[r²SCAN] La on a Hf site at the (-111) twin boundary of monoclinic HfO2, Hf-site substitutional, d = 0.8 Å from the boundary plane, q = -1, 1 solute per 1.32 nm² of boundary area (remark: not checked against measurements; no finite-size charge correction; the two grains differ in potential): segregation energy from substitutional solution in the HfO2 bulk (negative when the solute is bound) = -1.08 eV